Simulation summary

With MACE-MPA-0 (machine-learned potential), we obtain for MgSiSb2 (P4/mmm) (remark: doubtful: it relaxed to a cell whose proportions differ from the given one's by over 8%) an atomic volume of 23.0 Å^3/atom.